{"formula": "monoclinic Ir2PdNiSi4", "sg": "Pm, monoclinic", "xc": "DFT-PBE", "density of states within about 0.4 eV of the Fermi level [states/eV per atom]": 0.260}
{"formula": "rhombohedral Al4P3Sb", "sg": "R3m, rhombohedral", "case": "Zn on the Al site (site 4 of 4), 1 in 16", "xc": "optB88-vdW", "density of states within about 0.4 eV of the Fermi level [states/eV per atom]": 0.071}
{"formula": "cubic LiPt2", "sg": "Fd-3m, cubic", "xc": "DFT-PBEsol", "remark": "doubtful", "density of states within about 0.4 eV of the Fermi level [states/eV per atom]": 0.391}
{"formula": "orthorhombic MoSi2", "sg": "Fmmm, orthorhombic", "case": "neutral Si on the Mo site, under +0.75% of biaxial strain in the (110) plane, 27-atom cell", "xc": "SCAN", "density of states within about 0.4 eV of the Fermi level [states/eV per atom]": 0.246}
{"formula": "hexagonal Ti3C2Ge", "sg": "P6_3/mmc, hexagonal", "xc": "DFT-PBEsol", "density of states within about 0.4 eV of the Fermi level [states/eV per atom]": 0.307}
{"formula": "W3Ag", "sg": "P2/m", "case": "neutral W vacancy (site 2 of 2), 24-atom cell", "xc": "DFT-PBE", "density of states within about 0.4 eV of the Fermi level [states/eV per atom]": 0.700}
{"formula": "cubic Li2CdPd", "sg": "Fm-3m, cubic", "xc": "AM05", "density of states within about 0.4 eV of the Fermi level [states/eV per atom]": 0.306}
{"formula": "trigonal VTaNbC3", "sg": "P3m1, trigonal", "xc": "r²SCAN+rVV10", "density of states within about 0.4 eV of the Fermi level [states/eV per atom]": 0.422}
{"formula": "orthorhombic BaCaSi4", "sg": "C222_1, orthorhombic", "xc": "PBE+D3(BJ)", "density of states within about 0.4 eV of the Fermi level [states/eV per atom]": 0.224}
{"formula": "monoclinic Ge3Si5C5Sn3", "sg": "Pm, monoclinic", "case": "B on the C site (site 5 of 5), 10% B", "xc": "DFT-PBEsol", "density of states within about 0.4 eV of the Fermi level [states/eV per atom]": 0.144}
{"formula": "Sn4S5Te3", "sg": "Cm", "case": "Al substituting for Sn (site 4 of 4), 25% Al", "xc": "revTPSS", "density of states within about 0.4 eV of the Fermi level [states/eV per atom]": 0.277}
{"formula": "WReMoS6", "case": "sheet", "xc": "RPBE", "remark": "doubtful", "density of states within about 0.4 eV of the Fermi level [states/eV per atom]": 0.462}